monoclinic zirconium oxide, carbon–hafnium defect pair (C(O)–Hf(Zr)), charge +1, spin 1/2, on the O site with 3 Zr at a mean 2.09 Å, about C1 symmetry, nucleus: Zr with 7 O at 2.04 to 2.29 Å, 3.15 Å from the atom with the most spin | HSE06 (remark: the isotropic part is numerically unsure by about 3 MHz; the isotropic part lacks core polarization) | smallest-magnitude principal value of the ⁹¹Zr hyperfine tensor: -14.1 MHz | ⁹¹Zr principal hyperfine coupling constant of intermediate magnitude: -14.7 MHz | largest-magnitude principal value of the ⁹¹Zr hyperfine tensor: -20.6 MHz